Calculations on Mg₂Hg₄SSe₅ (space group #156) with ωB97X yield a computed electronic band gap of 4.5 eV.
With DFT-r2SCAN, we obtain for LaCoSi₂ (space group #63) a volume of 18 A^3/atom.
Calculations on B20 MnSi (space group P213) (+0.5% biaxial strain in the (110) plane) with DFT-r2SCAN yield a density of electronic states g(E) within roughly 0.2 eV on either side of the Fermi level of 0.370 states/eV per atom, a spin polarization near EF of -7.81 % and a largest atomic spin magnetic moment of 2.206 Bohr magnetons. In the lab, unstrained MnSi (B20, P213) shows an ordered moment of 0.4 μB (for Mn, approximate, low-temperature helical phase).
Calculations on Ti₂NbMoS₈ (space group #25) with r²SCAN+rVV10 yield a density of electronic states g(E) within roughly 0.4 eV on either side of the Fermi level of 0.375 states/eV per atom.
Calculations on Cd₃GeS₃Te (space group #38) with HLE17 yield a CBM effective mass of 0.46 mₑ.
With PET-OMat-S (machine-learned potential), we obtain for L10 NiPd (space group #123) an elastic stiffness coefficient c44 of 102.7 GPa, a Poisson's ratio (Voigt–Reuss–Hill average) of 0.333, a polycrystalline P-wave velocity of 5.025 km s⁻¹, an isotropic aggregate VS of 2.513 km s⁻¹ and a Debye temperature (elastic) of 355.4 K.
With LDA (VWN), we obtain for SiBi4Te7 (space group P-3m1) (at 8 GPa) (remark: doubtful: the gap is so narrow that the bands may be crossed or inverted) a computed smallest valence-to-conduction band gap at the same k-point of 0.168 eV.
With DFT-r2SCAN, we obtain for Sc₃SiS₂ (space group #71) (-0.5% isotropic strain within the (001) plane) a lattice parameter along the a axis of 3.721 Å, a b lattice parameter of 5.274 Å, a c-axis length of 11.35 Å, a theoretical density of 3.385 g/cm3, an average nearest-neighbour interatomic distance of 2.637 Å and a min. S–1NN distance of 2.637 Å.